Calculated properties

Crystal & System & Theory & Remark & Ru 3d5/2 BE (vs. EF, one-point calibration to experiment) [eV] & Ru 3d5/2 CLS relative to the substrate component [eV] \\
\hline
bare (0001)-oriented ruthenium surface & surface Ru atom (bonded to H and 9 Ru, and to C of the adsorbate; level with the adsorbate-free surface's top heavy atom; one of 5 alike) beside intact adsorbed (2,4-dimethylpentadienyl)(ethylcyclopentadienyl)ruthenium, adsorption density 0.99 nm⁻² & RPBE ΔSCF on r2SCAN+rVV10 geometries & its lab check passed, but had no case like this; partly dissociated, with a bond stretched by over 18% & 279.77 & -0.23 \\